When the (11-20) surface of GeSi$_{3}$ (R3m) (d$_{slab}$ = 5.9 Å, hydrogen termination) is calculated with DFT-PBE, the slab thickness between the outermost non-H nuclei is 3.919 Å and the minimum pair distance r$_{min}$ (H atoms omitted) is 2.355 Å.
We ran DFT-PBE on the (10-11) surface of tin germanide SnGe$_{2}$ (P-3m1) (d$_{slab}$ = 7.0 Å, hydrogen termination) and found that its slab thickness between the outermost non-H nuclei is 4.683 Å and its minimum pair distance r$_{min}$ (H atoms omitted) is 2.485 Å.
We ran DFT-PBEsol on the (10-10) surface of 4H-silicon carbide (d$_{slab}$ = 10.7 Å, hydrogen termination) and found that its slab thickness between the outermost non-H nuclei is 9.747 Å and its minimum pair distance r$_{min}$ (H atoms omitted) is 1.875 Å.
We ran DFT-PBE on the (11-20) surface of SiGe (R-3m) (9.9 Å film, hydrogen-capped) and found that its slab thickness between the outermost non-H nuclei is 7.889 Å and its minimum pair distance r$_{min}$ (H atoms omitted) is 2.353 Å.
We ran DFT-PBEsol on the (0001) surface of Sn (P63/mmc) (15.1 Å film, hydrogen-capped) and found that its slab thickness between the outermost non-H nuclei is 12.14 Å and its minimum pair distance r$_{min}$ (H atoms omitted) is 2.813 Å.
When the (100) surface of Ge$_{5}$Si (Imm2) (d$_{slab}$ = 4.0 Å, hydrogen termination) is calculated with DFT-PBE, the slab thickness between the outermost non-H nuclei is 1.961 Å and the minimum pair distance r$_{min}$ (H atoms omitted) is 2.403 Å.
When the (110) surface of zinc-blende tin carbide (d$_{slab}$ = 3.6 Å, hydrogen termination) is calculated with DFT-PBEsol, the slab thickness between the outermost non-H nuclei is 1.791 Å and the minimum pair distance r$_{min}$ (H atoms omitted) is 2.156 Å.
We ran DFT-PBE on the (0001) surface of 4H-germanium (P6$_{3}$/mmc) (d$_{slab}$ = 6.7 Å, hydrogen termination) and found that its slab thickness between the outermost non-H nuclei is 4.046 Å and its minimum pair distance r$_{min}$ (H atoms omitted) is 2.474 Å.